Calculated properties

The recoil ejection of Cl from the surface of H-passivated Si(111) (initially one H per top-layer Si) with HCl added at a coverage of 3.5 nm⁻² (chlorine at the very top of the slab, attached through 1 Cl–Si bond, recoiling perpendicularly outward, 0 K, 1.15 nm² cell) was studied in r²SCAN molecular dynamics (remark: this method missed its lab check on differences between elements' cohesive energies; from the kinematics of one elastic head-on hit from behind, so not a sputtering threshold), where its lowest helium ion kinetic energy that can impart the threshold recoil equals 11.2 eV, its lowest neon ion kinetic energy that can impart the threshold recoil equals 4.40 eV, its lowest argon ion kinetic energy that can impart the threshold recoil equals 4.08 eV, its lowest krypton ion kinetic energy that can impart the threshold recoil equals 4.87 eV, its lowest xenon ion kinetic energy that can impart the threshold recoil equals 6.08 eV and its minimum incident electron energy to transfer the threshold recoil energy equals 62.0 keV.

Within r²SCAN molecular dynamics, the recoil ejection of Cl from the surface of initially clean Pt(111) surface with Cl at a coverage of 1.2 × 10¹⁴ cm⁻² (chlorine at the very top of the slab, attached through 3 Cl–Pt bonds, recoiling perpendicularly outward, 0 K, 0.80 nm² cell) (remark: this method missed its lab check on differences between elements' cohesive energies; r2SCAN probably overstates the slab's magnetism; from the kinematics of one elastic head-on hit from behind, so not a sputtering threshold) is found to have a lowest helium ion kinetic energy that can impart the threshold recoil of 8.10 eV, a lowest neon ion kinetic energy that can impart the threshold recoil of 3.19 eV, a lowest argon ion kinetic energy that can impart the threshold recoil of 2.96 eV, a lowest krypton ion kinetic energy that can impart the threshold recoil of 3.53 eV, a lowest xenon ion kinetic energy that can impart the threshold recoil of 4.41 eV and a minimum incident electron energy to transfer the threshold recoil energy of 45.7 keV.